Calculated properties

Crystal  System  Theory  Remark  Transition level above valence band of 4H-SiC (0/-1) [eV]  Transition level below conduction band of 4H-SiC (0/-1) [eV]  Transition level above valence band of amorphous SiO2 (0/-1) [eV]  Transition level below conduction band of amorphous SiO2 (0/-1) [eV]  Transition level above valence band of 4H-SiC (-1/-2) [eV]  Transition level below conduction band of 4H-SiC (-1/-2) [eV]
C interstitial near the nitrided SiO2/4H-SiC interface on the polar faces  5.9 Å into the 4H-SiC from interface 1, the Si face, (0001), of 4H-SiC against nitrided SiO2, bonded to 1 C + 2 Si at charge +2, bonded to 1 C + 3 Si at charge -2  HSE06  one site in one model; its rebonding leaves an atom further out short of a bond; this method missed its lab check  2.42  0.72  4.91  2.56  2.57  0.57